{"formula": "HfVSi2", "sg": "R-3m", "xc": "TPSS", "remark": "doubtful: it includes the strain energy of another functional's geometry", "formation energy [eV per atom]": -0.4}
{"formula": "K2CoGaF7", "sg": "Imma", "xc": "PBE+U", "formation energy [eV per atom]": -2.9}
{"formula": "MnWSn", "sg": "P63/mmc", "xc": "SevenNet-0 (machine-learned potential)", "formation energy [eV per atom]": 0.5}
{"formula": "NaCuAlS3", "sg": "Imm2", "xc": "MACE-MPA-0 (machine-learned potential)", "formation energy [eV per atom]": -0.5}